Compound; Symmetry; Case; Theory; Average displacement of first-nearest-neighbor atoms away from the defect site [Å]; Maximum atomic displacement in the host lattice [Å]
In4Al3As4Sb3; Cm; neutral aluminum-on-arsenic antisite defect (site 2 of 4), supercell of 42 atoms; r2SCAN; -0.013; 0.057